First-principles data

Task: estimate the HSE06 on r²SCAN geometries result for an O atom (bonded to 2 In and 2 Ga; 2.69 Å from the defect) at an O vacancy holding two H (charge +2; as one H on metal and a hydroxyl; the missing O was bonded to 3 Ga; nearest metals Ga at 1.9 Å, Ga at 2.2 Å, Ga at 2.3 Å, In at 3.5 Å and Ga at 3.7 Å) in non-crystalline In-Ga oxide of metal composition In:Ga = 1:5 (remark: such values missed their lab check; a learned potential made the glass).
Answer: C_Q(¹⁷O) -1.95 MHz

Q: What does LAK on r²SCAN geometries give for an O atom (bonded to 5 In; to 4 In without the defect; 3.02 Å from the defect) at an O vacancy holding one H (charge -1; as H on metal; the missing O was bonded to 3 In and 1 Ga; nearest metals Ga at 1.7 Å, In at 1.9 Å, In at 2.4 Å, In at 2.5 Å and In at 3.6 Å) in amorphous In-Ga oxide (In:Ga = 3:1) (remark: such values missed their lab check; a learned potential made the glass; it may ionize in a larger cell; metals trap two of the electrons, and in HSE06 such forms are almost never as stable as charge +1)?
A: The C_Q(¹⁷O) is 2.14 MHz.